[DFT-r2SCAN] orthorhombic Lu2NiSn6 (space group Cmmm), H interstitial: binding energy of a single interstitial H atom = -0.33 eV, relaxation volume of one H interstitial = 3.4 Å^3, difference in total cell magnetic moment (with minus without one interstitial H atom) = 0.00 μ_B
[DFT-r2SCAN] trigonal Mg2InSb2 (space group P-3m1), H interstitial (remark: in a cell of 15 atoms): binding energy of a single interstitial H atom = -0.68 eV, relaxation volume of one H interstitial = 18.2 Å^3
[DFT-r2SCAN] Ba6Y6RhPd24Zn8 (space group Pm-3m), interstitial H: binding energy of a single interstitial H atom = 1.18 eV, relaxation volume of one H interstitial = -5.3 Å^3, difference in total cell magnetic moment (with minus without one interstitial H atom) = 0.00 μ_B
[r2SCAN+rVV10] monoclinic In5Te6 (space group C2/m), H interstitial: binding energy of a single interstitial H atom = -0.85 eV, relaxation volume of one H interstitial = 8.2 Å^3, difference in total cell magnetic moment (with minus without one interstitial H atom) = 0.00 μ_B